Al(dmap) adsorbed on Al-terminated NiAl(100), dmap: 1-dimethylamino-2-propoxide / rev-vdW-DF2 / length of the longest C-N bond within the adsorbed species: 1.49 Å